First-principles data

Within HSE06 at r2SCAN's lattice, Ti_Si–Si_C in 4H-silicon carbide in No. 186 (4H polytype, charge state 0, C_3v symmetry) is found to have a mean distance from Si to 3 Si neighbours (for the defect's Si) of 2.177 Å.